DFT results

formula	space group	system	theory	remark	ΔEb for electron capture, q = +3 (classical, from potential energy curves along the configuration coordinate) [eV]	electron capture barrier from Marcus theory (initial charge state +3) [eV]
monoclinic HfO2	#14	point defect C_i, net spin 1 μB at charge +3 and 0 μB at charge +2, in a metastable form at charge +2	HSE06	one charge is never the lowest (negative U); such barriers missed their lab check, and real ones can be far lower	0.47	0.30